Simulation summary

IrAsTe (Pmn21), neutral Ir-on-Te antisite, 24-atom cell, from the pure elements / optB88-vdW (remark: doubtful: it includes the strain energy of another functional's geometry) / formation enthalpy: 2.43 eV
AsFe₃P₂Ti₃ (P6̄2m, no. 189) / MACE-MPA-0 (machine-learned potential) / c44: 90.17 GPa / maximum phonon frequency at Γ (simulation cell): 377.4 cm-1 / enthalpy of mixing ΔH_mix from the P6̄2m end members TiFeP and TiFeAs: 8.102 meV/atom / Poisson's ratio (Voigt–Reuss–Hill average): 0.301 / longitudinal wave speed c_L in a polycrystal: 6.867 km s⁻¹ / transverse elastic wave velocity in the polycrystal: 3.667 km s⁻¹
thallium zirconium telluride (Tl₄ZrTe₄) (C2/m, no. 12) / HISS+SOC / calculated energy gap: 0.95 eV
O₅PV (P4/nmm, no. 129), 2D form, 1 monolayer / r²SCAN / conduction band minimum below the vacuum level: 6.00 eV
titanium copper silicide (Ti₄CuSi₄) (C2/m, no. 12) / GGA-PBEsol / incompressibility: 157 GPa
lanthanum yttrium selenide (LaY₄Se₅) (R3̄m, no. 166), neutral selenium interstitial (Seᵢ), 30 atoms per supercell, pure elements as reference / GGA-PBEsol / formation enthalpy: 1.52 eV
cadmium iodide (CdI₂) (P3̄m1, no. 164), 2D form, N = 3 layers / HSE03 / conduction band minimum below the vacuum level: 3.74 eV
Y2Zn3 (Cmcm) / HSE06 (remark: doubtful: it includes the strain energy of another functional's geometry) / formation enthalpy: -0.38 eV per atom
ordered AlP₀.₄As₀.₆ (C2, no. 5) / GGA-PBEsol / calculated min. direct gap: 1.746 eV
Zr2PdSe6 (C2/m), (001) surface, 10.1 Å film / r²SCAN / mean nearest-neighbour distance: 2.525 Å / separation of the film's two opposite outermost atomic planes: 9.238 Å / shortest nearest-neighbor distance: 2.374 Å
PdPtSe₂Te₂ (Pc, no. 7), neutral palladium on the tellurium site (PdTe) (next to 1 Pd, 2 Pt and 1 Se), 24 atoms per supercell, pure elements as reference / GGA-PBEsol (remark: doubtful) / formation enthalpy: 0.94 eV
As₂SbSn₄ (I4̄2m, no. 121), indium substitutional on antimony (InSb), 1 out of 5 / HSE06 / substitutional energy: -0.28 eV